Simulation summary

GGA-PBEsol run on Ag2B2SeTe3 (C2), +3% biaxial strain in (001), no Poisson relaxation finished: energy relative to the unstrained cell = 15.86 meV/atom, mean in-plane stress, positive in tension = 3.683 GPa